DFT results

pristine W(110) compared to a-HfO2 with a surface OH density of 6.7 per nm², initial uptake of tetrakis(dimethylamido)hafnium after the inhibitor N,N-dimethylaniline (100 Pa; a layer with a one-molecule gap in each cell wherever it stays), precursor supplied at 10 Pa
functional: transition-state theory on optB88-vdW//r²SCAN+rVV10 (no better than guessing on published processes)
remark: r2SCAN+rVV10 missed its lab check on sticking probabilities; first steps on ideal surfaces, not a film's selectivity; one patch of a glass that a learned potential made; this approach missed its lab check on selectivity; uptake on W(110) is rough
log10 of the ratio of the uptake rate on W(110) to that on HfO2 at 150 °C: -5.3
log10 of the ratio of the uptake rate on W(110) to that on HfO2 at 250 °C: -6.4
log10 of the ratio of the uptake rate on W(110) to that on HfO2 at 350 °C: -7.0